InGaZnO₄ with an amorphous structure, O atom (bonded to 1 In, 1 Ga and 2 Zn; 2.68 Å from the defect) at interstitial H (charge +1; as a hydroxyl; nearest metals Zn at 2.3 Å, In at 2.5 Å, Zn at 2.6 Å, Ga at 2.6 Å and Zn at 2.8 Å)
functional: r²SCAN
remark: such values missed their lab check; a learned potential made the glass
quadrupole coupling C_Q of ¹⁷O: 1.25 MHz
field-gradient asymmetry η: 0.73